Computed values

formula  system  method  remark  result
NF3 adsorbed on fluorinated wurtzite ZnO(10-10), with 11.9 F per nm²  coverage 0.75 per nm², reacted: split into NO (with O from the surface, unbound) and 3 × F (on Zn), 3 F-N bonds opened  HSE06-D3//r2SCAN+rVV10  not checked against measurements; the surface is metastable, as it has a lower form; other products may be lower  reactive adsorption energy from the gas (negative if exothermic) -3.88 eV
bond scission in Mo(NH)Cl* to give MoCl* and NH* on a β-Mo2N(001) slab terminated by Mo and N atoms  -  r2SCAN+rVV10//rev-vdW-DF2  the same calculation in rev-vdW-DF2 missed its lab check  ETS − EIS, with the adsorbed reactant as initial state 1.39 eV
methylated amorphous SiO2 (a model of SiOCH), with 2.8 Si-CH3 and 1.4 OH per nm²  reaction O-H* + Ru(EtCp)2 → O-Ru(EtCp)* + EtCpH (Ru(EtCp)2 = bis(ethylcyclopentadienyl)ruthenium) at a full inhibitor layer of hexamethyldisilazane (bound by SiMe3(NHSiMe3) + H* → SiC3H9* + SiC3H11N; 0.7 per nm²), 1.45 nm² cell, gas at 10 Pa  transition-state theory on r2SCAN+rVV10  not checked against measurements; one patch of a glass that a learned potential made; the slab may have a lower form; with estimated vibrations  Arrhenius activation energy at 250 °C, relative to the adsorbed state 2.34 eV; log10 of the pre-exponential factor for the reaction from the adsorbed state in s⁻¹ at 250 °C 13.2; log10 of the first-order rate constant for reaction of the adsorbed species, in s⁻¹, at 250 °C -9.3; log10(k_−1/s⁻¹) for the reverse step at 250 °C 7.1; Arrhenius desorption energy E_des of the gaseous product, T = 250 °C 1.49 eV; base-10 logarithm of the Arrhenius A factor for release of the gaseous product from the surface, in s⁻¹, at 250 °C 19.2
HfO2 in the tetragonal P42/nmc phase with 9.38% silicon substitution on the cation sublattice  stress-free, Hf29Si3O64 SQS supercell, one configuration  DFT-HSE06  not checked against measurements; the tetragonal cell is distorted, and is tetragonal only on average  short lattice constant of the pseudocubic cell 5.021 Å; intermediate axis length of the pseudocubic unit cell 5.028 Å; longest edge of the pseudocubic cell 5.237 Å